Calculated properties

MACE-MPA-0 (machine-learned potential) run on (110)-oriented ordered W₀.₅Mo₀.₅Si₂ surface [C2/m], 8.9-Å-thick slab finished: surface energy = 2.3 J/m²
LDA run on ordered Sn₀.₅Si₁.₅GeC [Pm], P substituting for C (PC) (next to 3 Si and 1 Sn), 12.5% P-doped finished: density of states within about 0.4 eV of the Fermi level = 0.106 states/eV per atom